First-principles data

formula, space group, system, method, net magnetic moment [μB per atom]
Fe2OS, R-3m, at the lattice parameters of Co2OS, SCAN, 0.0
Nb3CrO8, Immm, -, LDA, 0.2